Calculated properties

* La$_{2}$FeGe$_{4}$ (Amm2, #38), (110) facet, 7.6 Å thick: DFT (r2SCAN) (remark: doubtful) workfunction 3.42 eV
* TaWN$_{2}$ (Cmc2$_{1}$, #36), (110) facet, 4.1 Å thick: DFT-PBEsol workfunction 3.61 eV
* Fe3Co3Pt2Ni2 (P4mm), (110) surface, 3.9 Å film: hybrid DFT (HSE06) (remark: doubtful) workfunction 4.83 eV
* La3Fe2N3P2 (I4/mmm), (100) surface, 7.5 Å film: r2SCAN+rVV10 workfunction 2.84 eV